Calculated properties

NaLiTeO₄ in #82 by HSE06 -> density 3.177 g/cm3, average nearest-neighbor distance ⟨d_NN⟩ 1.915 Å, unit cell dimension a 5.342 Å, unit cell dimension c 8.114 Å, mean bond length between the Te site and its 4 nearest neighbours 1.811 Å
hafnium carbide Hf₂C in #166 by r2SCAN -> density 12.50 g/cm3, average nearest-neighbor distance ⟨d_NN⟩ 2.266 Å, unit cell dimension a 3.286 Å, unit cell dimension c 15.72 Å, mean bond length between the Hf site and its 3 nearest neighbours 2.266 Å
lutetium tantalate in #36 by HSE06 -> density 8.850 g/cm3, average nearest-neighbor distance ⟨d_NN⟩ 1.991 Å, unit cell dimension a 3.812 Å, lattice parameter b 15.40 Å, unit cell dimension c 5.369 Å, mean bond length between the Lu site and its 9 nearest neighbours 2.581 Å; vs experiment: LuTaO4 (phase not stated): density = 9.75 g/cm³
Ba2Zn2SiIn in P-6m2 by r2SCAN -> density 5.096 g/cm3, average nearest-neighbor distance ⟨d_NN⟩ 2.909 Å, unit cell dimension a 4.501 Å, unit cell dimension c 10.18 Å, mean bond length between the In site and its 3 nearest neighbours 2.599 Å